Simulation summary

crystal, system, functional, remark, (+1/0) charge transition level above the VBM of Al0.25Ga0.75N [eV]
"N dangling bond bonded to two Si, close to the interface of Si3N4 on polar Al0.25Ga0.75N faces", "4.6 Å into the amorphous Si3N4 from interface 2, the N face, (000-1), of Al0.25Ga0.75N against Si3N4", HISS, one site in one model; the defect moves or rebonds away from this site; the same calculation in HSE06 missed its lab check, 1.43